PBEsol+DMFT run on Cs2Mo3As3 [P-6m2, #187], Al at the As position (site 2 of 2), 1 in 12 finished: largest lasting moment of a d shell in the paramagnet = 0.123 μB, largest instantaneous moment of a d shell = 1.777 μB
r2SCAN run on Ti3Al [P63/mmc], Cu substituting for Al, 1 in 12 (remark: doubtful: the cells may be in different spin or electronic states, so their differences needn't come from the stated change) finished: substitution energy = 1.34 eV
r²SCAN+SOC run on YIrZn [P31m] finished: density of states within about 0.4 eV of the Fermi level = 0.464 states/eV per atom
HISS run on RbMgBi [P4/nmm, #129], (100) facet, 7.4 Å film finished: electron affinity = 2.83 eV
r²SCAN+SOC run on Ti3RhPt2 [P4/mmm, #123], (101) facet, 10.9 Å film finished: density of states within about 0.2 eV of the Fermi level = 0.986 states/eV per atom
BEEF-vdW run on HgZn2S3 [Fdd2, #43], (010) facet, 17.6 Å film finished: ionization potential = 6.19 eV
PET-OMAD-S (machine-learned potential) run on BaRuZnP [P4/nmm, #129] finished: bulk modulus = 50 GPa
PBEsol run on FeCoPt2 [Cm], neutral Co vacancy, 36-atom cell (remark: doubtful) finished: net spin moment of the cell = 47.31 μB
MS-PBEl run on Cd3HgTe4 [Amm2] finished: energy of mixing from CdTe and HgTe in the P42/mnm structure = 3.975 meV/atom
SOGGA run on La8Ge5Sn [I-4, #82] finished: density of states within about 0.4 eV of the Fermi level = 0.611 states/eV per atom
r2SCAN run on Ba2SrCaO4 [P4/mmm, #123] (remark: doubtful) finished: hole mass (harmonic mean over directions) = 0.879 m_e
r2SCAN run on IrCuZnGa, (100) thin film, about 10 Å thick, with Au for the outermost Cu (remark: doubtful) finished: density of states within about 0.2 eV of the Fermi level = 0.371 states/eV per atom
HSE06 run on Hf2RhZn, (110) thin film, about 9 Å thick, with Ir for the outermost Rh finished: work function = 4.26 eV
HSE06 run on BiF2Cl [Cmcm] finished: lattice constant a = 3.837 Å, lattice constant b = 10.27 Å, lattice constant c = 7.168 Å, density = 6.639 g/cm³, mean distance to the nearest neighbour = 2.472 Å, shortest distance between two atoms = 2.373 Å
HSE06 run on Al6P3AsSb2 [P3m1, #156], Ge at the Al position (site 4 of 6), 1 in 18 finished: calculated widest gap near the Fermi level = 0.369 eV, calculated gap between filled and empty levels = 0.000 eV, largest spin moment on one atom = 0.088 μB
HSE06 run on MgHfO3 (magnesium hafnate) [R-3, #148], (10-11) facet, 13.1 Å film finished: mean distance to the nearest neighbour = 1.987 Å, distance between the film's outermost nuclei = 12.32 Å, shortest distance between two atoms = 1.883 Å